Simulation summary

formula & symmetry & theory & cell parameter a [Å] & b lattice parameter [Å] & c-axis lattice parameter [Å] & mass per unit volume [g/cc] & mean nearest-neighbour distance [Å] & shortest nearest-neighbor distance [Å] \\
\hline
Mo$_{3}$TiN$_{2}$ & Imm2 & DFT-r2SCAN & 4.239 & 4.261 & 7.924 & 8.441 & 2.092 & 2.059 \\